{"compound": "hydroxyl-covered monoclinic HfO2(-111) with OH densities of 2.3 nm⁻² (terminal) and 2.3 nm⁻² (bridging)", "system": "surface O atom (bonded to Hf, and to V of the adsorbate; 0.1 Å above the adsorbate-free surface's top heavy atom) beside the adsorbed product of the step O-H* + VOCl3 → O-VOCl2* + HCl, adsorbate coverage of 0.76 per nm²", "method": "r2SCAN on r2SCAN+rVV10 geometries", "remark": "the product may have lower forms", "Bader charge of O (ground state) [e]": -0.99, "Bader charge of O (with the core hole, counting its charge) [e]": -0.66}
{"compound": "OH-terminated α-cristobalite SiO2(101) bearing 4.9 single Si–OH groups per square nanometer", "system": "O atom (in C10H10LaO3; bonded to 2 O) of the adsorbed product of the step O-La(C5H5)2* + O3 → O-La(C5H5)(C5H5O3)* (earlier: LaCp3 binds at O-H and loses Cp as CpH), adsorbate coverage of 0.61 per nm²", "method": "r2SCAN on r2SCAN+rVV10 geometries", "remark": "the product may have lower forms; less sure, as electrons probably drifted into a level that the hole pulls down", "Bader charge of O (with the core hole, counting its charge) [e]": 0.01, "adsorbate's gain of Bader electrons with the core hole (which overstates the charge transfer)": 0.11}
{"compound": "baddeleyite (zirconium dioxide)", "system": "complex of substitutional La on the Zr site and substitutional Ta on the Zr site, defect charge of 0", "method": "DFT-r2SCAN", "Bader charge of O (one atom 3.1 Å from the defect's centre) [e]": -1.33, "Bader charge of O (one atom 3.3 Å from the defect's centre) [e]": -1.35, "Bader charge of O (one atom 3.4 Å from the defect's centre) [e]": -1.33, "Bader charge of O (one atom 3.6 Å from the defect's centre) [e]": -1.35, "Bader charge of O (one atom 3.8 Å from the defect's centre) [e]": -1.33, "Bader charge of O (one atom 4.1 Å from the defect's centre) [e]": -1.35}
{"compound": "hydroxylated alpha-phase Al2O3 (0001) with 15.3 × 10¹⁴ bridging OH groups per cm²", "system": "surface O atom (bonded to H and 2 Al, and to Al of the adsorbate; donating 2 H bonds to O; 0.1 Å above the adsorbate-free surface's top heavy atom) beside intact adsorbed Al(OiPr)3, adsorbate coverage of 0.73 per nm²", "method": "r2SCAN on r2SCAN+rVV10 geometries", "Bader charge of O (ground state) [e]": -1.55, "Bader charge of O (with the core hole, counting its charge) [e]": -0.94}
{"compound": "A-lanthana", "system": "complex of substitutional Al on the La site and substitutional Hf on the La site, defect charge of -1", "method": "DFT-r2SCAN", "Bader charge of O (one atom 3.6 Å from the defect's centre) [e]": -1.42, "Bader charge of O (mean over 2 atoms 3.7 Å from the defect's centre) [e]": -1.42, "Bader charge of O (mean over 2 atoms 4.1 Å from the defect's centre) [e]": -1.41, "Bader charge of La (one atom 4.3 Å from the defect's centre) [e]": 2.09, "Bader charge of La (one atom 4.7 Å from the defect's centre) [e]": 2.01, "Bader charge of O (one atom 5.3 Å from the defect's centre) [e]": -1.42}